Crystal & Space group & Theory & Computed Eg (direct) [eV] & Computed band gap including spin-orbit coupling [eV] \\
\hline
copper(I) perrhenate (CuReO₄) & P2/c & hybrid DFT (HSE06) & 0.95 & 0.74 \\